Simulation summary

Calculations on antiperovskite Y<sub>3</sub>InC with r2SCAN + spin-orbit coupling (remark: The undoped crystal's own electrons and holes change the coefficient by 10 μV/K or more up to 10²⁰ per cm³ at 300 K, up to 10²⁰ at 600 K and up to 10²¹ at 900 K, and the second set's often at heavier doping and lower temperature too. Those values, of which some even have their sign reversed, hang on the overlap, and on giving electrons and holes the same relaxation time. r2SCAN can close a real gap. HSE06 gives these bands no gap) yield an intrinsic conductivity normalised by the relaxation time τ at 300 K of 9.3 ×10¹⁸ per Ω m s, an intrinsic conductivity normalised by the relaxation time τ at 600 K of 12 ×10¹⁸ per Ω m s and an intrinsic conductivity normalised by the relaxation time τ at 900 K of 17 ×10¹⁸ per Ω m s.